First-principles data

- Cr₂AlB₂ MAB phase: WC density of states within about 0.4 eV of the Fermi level 0.506 states/eV per atom
- C15 ZrV₂, substitutional Ta on the vanadium site, site fraction 1/16: DFT (LDA) (remark: doubtful) density of states within about 0.4 eV of the Fermi level 1.755 states/eV per atom
- rock-salt HfN (space group Fm-3m): DFT-PBE density of states within about 0.4 eV of the Fermi level 0.283 states/eV per atom
- tetragonal Pt₃Al (space group P4/mbm, #127), neutral Al vacancy, 32 atoms/cell: DFT-r2SCAN density of states within about 0.4 eV of the Fermi level 0.598 states/eV per atom
- orthorhombic Mg₆CuSb (space group Amm2, #38): DFT-r2SCAN density of states within about 0.4 eV of the Fermi level 0.304 states/eV per atom
- monoclinic W₃GeSi₅ (space group Cm, #8): DFT-PBE density of states within about 0.4 eV of the Fermi level 0.160 states/eV per atom
- monoclinic GeSiC (space group C2/m, #12), substitutional Ga on the Si site, 12.5% Ga doping: DFT-PBE density of states within about 0.4 eV of the Fermi level 0.096 states/eV per atom
- tetragonal TiTaAl₆ (space group P4/mmm, #123): TPSS density of states within about 0.4 eV of the Fermi level 0.310 states/eV per atom
- LTO lanthanum copper oxide, neutral O vacancy (5-fold site), 28 atoms/cell: AM05 density of states within about 0.4 eV of the Fermi level 0.107 states/eV per atom
- rhombohedral Cd₂SSe (space group R3̄m, #166), substitutional Cl on the S site, 25% Cl doping: PBE+D3 (remark: doubtful) density of states within about 0.4 eV of the Fermi level 0.098 states/eV per atom
- cubic Sr₂MgReO₆ (space group Fm3̄m, #225), neutral Mg vacancy, 40 atoms/cell: DFT-PBEsol (remark: doubtful) density of states within about 0.4 eV of the Fermi level 0.225 states/eV per atom, net spin moment of the cell 0.002 μB, largest spin moment on one atom 0.001 μB
- hexagonal Zr₅GaSn₃ (space group P6₃/mcm, #193): WC density of states within about 0.4 eV of the Fermi level 0.612 states/eV per atom
- orthorhombic Ag₁₁CuSn₄ (space group Fmm2, #42), neutral Sn vacancy (site 1 of 2), 32 atoms/cell: optB86b-vdW density of states within about 0.4 eV of the Fermi level 0.278 states/eV per atom
- orthorhombic SnGe (space group Imm2, #44), substitutional As on the Ge site (site 2 of 5), 20% As doping: DFT-r2SCAN density of states within about 0.4 eV of the Fermi level 0.259 states/eV per atom
- trigonal Si₃GeSn₂ (space group P3m1, #156), neutral Ge vacancy, 24 atoms/cell: revTPSS (remark: doubtful) density of states within about 0.4 eV of the Fermi level 0.289 states/eV per atom
- monoclinic Nb₂W₂S₅TeSe₂ (space group Pm, #6): MS2 (remark: doubtful: the average over energy may be far from the value at the Fermi level itself, and can even change the other way) density of states within about 0.4 eV of the Fermi level 0.322 states/eV per atom
- orthorhombic Ti₂SiGe (space group Cmmm, #65), substitutional Nb on the Ti site, 6.25% Nb doping: DFT-PBEsol density of states within about 0.4 eV of the Fermi level 0.625 states/eV per atom
- trigonal Li₅In₄ (space group P3̄m1, #164), substitutional Pb on the In site (next to 3 In and 11 Li), site fraction 1/16: DFT-PBEsol density of states within about 0.4 eV of the Fermi level 0.171 states/eV per atom
- TaWSSe3 (space group Pm), As substituting for Se (site 5 of 6), 16.7% As: LDA+SOC density of states within about 0.4 eV of the Fermi level 0.398 states/eV per atom
- trigonal SnSi₅ (space group P3̄m1, #164), substitutional P on the Si site (site 3 of 5), 2.5% P doping: DFT (LDA) density of states within about 0.4 eV of the Fermi level 0.133 states/eV per atom
- trigonal GaAlNAs (space group P3m1, #156), neutral Al self-interstitial, 36 atoms/cell: optB88-vdW density of states within about 0.4 eV of the Fermi level 0.148 states/eV per atom
- rhombohedral Y₃Au₄ (space group R3̄, #148), neutral Au vacancy (site 3 of 3), 28 atoms/cell: DFT-r2SCAN density of states within about 0.4 eV of the Fermi level 0.616 states/eV per atom
- TiAl (space group P-6m2), neutral N interstitial, 36-atom cell: WC density of states within about 0.4 eV of the Fermi level 0.986 states/eV per atom
- hexagonal YCo₅ (space group P6/mmm, #191): DFT-PBE density of states within about 0.4 eV of the Fermi level 1.427 states/eV per atom, spin polarisation near the Fermi level -67.67 %, largest spin moment on one atom 1.473 μB [experiment: ordered moment 1.72 μB (CaCu5 type, for Co, 3g site, neutron diffraction)]
- MoSi (space group P213), Bi substituting for Si, 12.5% Bi: DFT-r2SCAN density of states within about 0.4 eV of the Fermi level 0.568 states/eV per atom
- Ru2Rh3CoAl6 (space group Pmmm): DFT-r2SCAN density of states within about 0.4 eV of the Fermi level 0.272 states/eV per atom
- TiNb2Mo4 (space group Cm), neutral Nb-on-Ti antisite, 28-atom cell: WC density of states within about 0.4 eV of the Fermi level 0.787 states/eV per atom
- trigonal SnGe₃ (space group P3m1, #156), neutral H at an interstitial site, 32 atoms/cell: DFT (LDA) density of states within about 0.4 eV of the Fermi level 0.171 states/eV per atom
- trigonal Al₅BN₄P₂ (space group P3m1, #156): DFT-PBE density of states within about 0.4 eV of the Fermi level 0.116 states/eV per atom
- trigonal TaNbC₂ (space group P3m1, #156), neutral Nb vacancy, 36 atoms/cell: DFT-PBE density of states within about 0.4 eV of the Fermi level 0.431 states/eV per atom
- C11b Hf₂Cu, substitutional Co on the Cu site, -0.8% biaxial strain in the (001) plane, 1/9 doping: DFT-PBEsol density of states within about 0.4 eV of the Fermi level 0.589 states/eV per atom
- geversite (platinum diantimonide), (111)-oriented surface, 3.7 Å thin film: DFT-PBEsol (remark: doubtful: the cells may differ in a second way, such as a distortion that only some of them made, so their differences needn't come from the stated change) density of states within about 0.4 eV of the Fermi level 0.352 states/eV per atom